α-GaN, S_N-Hᵢ, total magnetic moment 0 μB for q = +2 and 1 μB for q = +1 / hybrid DFT (HSE06) (remark: one charge is never the lowest (negative U); the pair isn't bound at some charges) / transition level above valence band (+2/+1): 2.96 eV / transition level below conduction band (+2/+1): 0.26 eV
zinc blende AlAs, O_As defect, total magnetic moment 0 μB for q = +1 and 1 μB for q = 0 / DFT (r2SCAN) (remark: this method missed its lab check) / transition level above valence band (+1/0): 1.15 eV / transition level below conduction band (+1/0): 0.66 eV
an extra Ag atom in organosilicate glass (SiCOH) with two methyl groups to three Si, mean over cells' lowest sites / DFT (r2SCAN) (remark: not checked against measurements; the glass is a bond-switching model) / transition level above valence band (+1/0): 3.75 eV / transition level above valence band (0/-1): 4.56 eV
MgO (space group No. 225), F_O-Sc_Mg, lowest-energy configuration for each charge state / DFT (r2SCAN) (remark: the pair may not be bound; not checked against measurements) / transition level above valence band (+2/+1): 4.81 eV / pressure coefficient of the transition level's height above the valence band (+2/+1): -3 meV/GPa / pressure coefficient of the transition level's depth below the conduction band (+2/+1): 64 meV/GPa